DFT results

At the DFT-r2SCAN level, an O atom (neighbours Zn at 1.94 Å (which has 3 O), Zn at 1.98 Å (4 O), Zn at 2.01 Å (3 O), Zn at 2.04 Å (5 O); 2.34 Å from the defect) at an O vacancy (charge +1; the missing O was bonded to 1 In, 1 Ga and 2 Zn; nearest metals Zn at 1.6 Å, Ga at 1.9 Å, Zn at 2.3 Å, In at 3.0 Å and Ga at 3.2 Å) in InGaZnO4 in the amorphous state (remark: not checked against measurements; a learned potential made the glass; the structure isn't a minimum in HSE06; this form is never the stable one in HSE06) shows an isotropic ¹⁷O hyperfine coupling of -72.3 MHz, a principal ¹⁷O hyperfine value (smallest in size) of -63.5 MHz, a principal ¹⁷O hyperfine value (middle in size) of -63.9 MHz and a principal ¹⁷O hyperfine value (largest in size) of -89.5 MHz.